Calculated properties

## RbNdS2 in R-3m, no. 166, neutral S monovacancy (VS)
r2SCAN+rVV10 results
remark: 4f moments left out
change of the net moment by a vacancy: 0.98 μB

## cesium aluminate in Fd-3m, no. 227, neutral Al monovacancy (VAl)
r2SCAN+rVV10 results
change of the net moment by a vacancy: 3 μB

## BaSiTeO6 in P312, no. 149, neutral O monovacancy (VO)
DFT (r2SCAN) results
change of the net moment by a vacancy: 0.00 μB

## Gd2BiO2 in I4/mmm, neutral O vacancy
DFT (r2SCAN) results
change of the net moment by a vacancy: 0.00 μB

## Cd3ZnS4 in I-42m, no. 121, neutral Zn monovacancy (VZn)
r2SCAN+rVV10 results
change of the net moment by a vacancy: 0.00 μB

## YRu4Sn6 in I-42m, no. 121, neutral Sn monovacancy (VSn)
DFT (r2SCAN) results
change of the net moment by a vacancy: 0.00 μB

## orthorhombic zinc tin nitride in Pna21, no. 33, neutral Zn monovacancy (VZn)
DFT (r2SCAN) results
change of the net moment by a vacancy: 0.00 μB

## ScTi3N4 in R-3m, neutral N vacancy
DFT (r2SCAN) results
change of the net moment by a vacancy: 0.00 μB

## Ga3AlP4 in I-42m, no. 121, neutral Ga monovacancy (VGa)
DFT (r2SCAN) results
change of the net moment by a vacancy: 3 μB

## La2GaN3 in C2/c, no. 15, neutral N monovacancy (VN)
DFT (r2SCAN) results
change of the net moment by a vacancy: 1 μB

## MgCdSn2P4 in I-4, neutral Cd vacancy
r2SCAN+rVV10 results
remark: unsure
change of the net moment by a vacancy: 0.00 μB

## Nb3Ga2 in P4/mbm, no. 127, neutral Nb monovacancy (VNb)
DFT (r2SCAN) results
change of the net moment by a vacancy: 0.00 μB

## Sr6TaO8 in Fm-3m, no. 225, neutral O monovacancy (VO)
DFT (r2SCAN) results
change of the net moment by a vacancy: -1.09 μB

## Ba2HfO4 in I4/mmm, no. 139, neutral O monovacancy (VO)
DFT (r2SCAN) results
change of the net moment by a vacancy: 0.00 μB

## Cu2CdSnTeSe3 in Cm, no. 8, neutral Se monovacancy (VSe)
r2SCAN+rVV10 results
change of the net moment by a vacancy: 0.00 μB

## alpha-strontium aluminate, neutral O monovacancy (VO)
hybrid DFT (HSE06) results
change of the net moment by a vacancy: 0.00 μB